DFT results

detailed balance with unit sticking on optB88-vdW//rev-vdW-DF2 gives HfCp2Cl2 adsorbed on Hf/N-terminated HfN(100) (remark: the same calculation in rev-vdW-DF2 missed its lab check on binding energies) a log10 of the thermal desorption rate constant k_des in s⁻¹ at 200 °C of -3.5, a log10 of the thermal desorption rate constant k_des in s⁻¹ at 300 °C of 0.1 and a log10 of the thermal desorption rate constant k_des in s⁻¹ at 400 °C of 2.6.

detailed balance with unit sticking on RPBE//rev-vdW-DF2 predicts that iPr-dad adsorbed on Al-terminated NiAl(100) (iPr-dad: 1,4-diisopropyl-1,4-diazabutadiene) (remark: the same calculation in rev-vdW-DF2 missed its lab check on binding energies) has a log10 of the thermal desorption rate constant k_des in s⁻¹ at 200 °C of -2.1, a log10 of the thermal desorption rate constant k_des in s⁻¹ at 300 °C of 1.8 and a log10 of the thermal desorption rate constant k_des in s⁻¹ at 400 °C of 4.4.

detailed balance with unit sticking on r2SCAN+rVV10//rev-vdW-DF2 gives SiHCl3 adsorbed on silicon-terminated ZrSi2(021) (lattice axes c < a < b) (remark: the same calculation in rev-vdW-DF2 missed its lab check on binding energies) a log10 of the thermal desorption rate constant k_des in s⁻¹ at 200 °C of 12.3, a log10 of the thermal desorption rate constant k_des in s⁻¹ at 300 °C of 12.8 and a log10 of the thermal desorption rate constant k_des in s⁻¹ at 400 °C of 13.2.

detailed balance with unit sticking on r2SCAN+rVV10//rev-vdW-DF2 predicts that Al(N(CH3)2)2(Me-amd) adsorbed on Al-terminated Ni2Al3(10-11) (Me-amd: N,N'-dimethylacetamidinate) (remark: the same calculation in rev-vdW-DF2 missed its lab check on binding energies) has a log10 of the thermal desorption rate constant k_des in s⁻¹ at 200 °C of -12.8, a log10 of the thermal desorption rate constant k_des in s⁻¹ at 300 °C of -6.5 and a log10 of the thermal desorption rate constant k_des in s⁻¹ at 400 °C of -2.2.

detailed balance with unit sticking on optB88-vdW//rev-vdW-DF2 predicts that Al(CH3)2Br on Al-terminated D0₂₃-ZrAl3(110) (remark: the same calculation in rev-vdW-DF2 missed its lab check on binding energies; some starts fell apart, so it may be short-lived) has a log10 of the thermal desorption rate constant k_des in s⁻¹ at 200 °C of 2.7, a log10 of the thermal desorption rate constant k_des in s⁻¹ at 300 °C of 5.3 and a log10 of the thermal desorption rate constant k_des in s⁻¹ at 400 °C of 7.1.

detailed balance with unit sticking on rev-vdW-DF2 predicts that Ni(dmap)2 adsorbed on Ni/Si-terminated NiSi(010) (axes b < a < c) (dmap: 1-dimethylamino-2-propoxide) (remark: this method missed its lab check on binding energies; some starts fell apart, so it may be short-lived) has a log10 of the thermal desorption rate constant k_des in s⁻¹ at 200 °C of -20.9, a log10 of the thermal desorption rate constant k_des in s⁻¹ at 300 °C of -14.2 and a log10 of the thermal desorption rate constant k_des in s⁻¹ at 400 °C of -9.5.

detailed balance with unit sticking on optB88-vdW//rev-vdW-DF2 predicts that CH3CHCH2 adsorbed on Al/Cu-terminated η2-CuAl(001) (axes b < c < a) (remark: the same calculation in rev-vdW-DF2 missed its lab check on binding energies) has a log10 of the thermal desorption rate constant k_des in s⁻¹ at 200 °C of 3.2, a log10 of the thermal desorption rate constant k_des in s⁻¹ at 300 °C of 5.7 and a log10 of the thermal desorption rate constant k_des in s⁻¹ at 400 °C of 7.5.

detailed balance with unit sticking on r2SCAN+rVV10//rev-vdW-DF2 gives cyclo[C(CH3)(SiCl3)CHCHCHCH] adsorbate on the Sc/Si-terminated (010) surface of ScSi (axis setting c < a < b) (remark: the same calculation in rev-vdW-DF2 missed its lab check on binding energies; some starts fell apart, so it may be short-lived) a log10 of the thermal desorption rate constant k_des in s⁻¹ at 200 °C of 2.4, a log10 of the thermal desorption rate constant k_des in s⁻¹ at 300 °C of 5.2 and a log10 of the thermal desorption rate constant k_des in s⁻¹ at 400 °C of 7.1.

detailed balance with unit sticking on r2SCAN+rVV10//rev-vdW-DF2 predicts that CH2F2_ads on rhodium (100) (remark: the same calculation in rev-vdW-DF2 missed its lab check on binding energies) has a log10 of the thermal desorption rate constant k_des in s⁻¹ at 200 °C of 11.6, a log10 of the thermal desorption rate constant k_des in s⁻¹ at 300 °C of 12.0 and a log10 of the thermal desorption rate constant k_des in s⁻¹ at 400 °C of 12.3.

detailed balance with unit sticking on RPBE//rev-vdW-DF2 predicts that Al(CH3)3(ads) on RuAl(110) with Al/Ru termination (remark: the same calculation in rev-vdW-DF2 missed its lab check on binding energies) has a log10 of the thermal desorption rate constant k_des in s⁻¹ at 200 °C of 11.3, a log10 of the thermal desorption rate constant k_des in s⁻¹ at 300 °C of 12.5 and a log10 of the thermal desorption rate constant k_des in s⁻¹ at 400 °C of 13.3.

detailed balance with unit sticking on optB88-vdW//rev-vdW-DF2 predicts that adsorbed Al(Me-amd)(C2H5)2 on IrAl(110) with Al/Ir termination (Me-amd: N,N'-dimethylacetamidinate) (remark: the same calculation in rev-vdW-DF2 missed its lab check on binding energies) has a log10 of the thermal desorption rate constant k_des in s⁻¹ at 200 °C of -0.3.

detailed balance with unit sticking on r2SCAN+rVV10//rev-vdW-DF2 gives Mo(C6H6)2 adsorbed on Mo(111) (remark: the same calculation in rev-vdW-DF2 missed its lab check on binding energies) a log10 of the thermal desorption rate constant k_des in s⁻¹ at 200 °C of -2.1 and a log10 of the thermal desorption rate constant k_des in s⁻¹ at 300 °C of 1.1.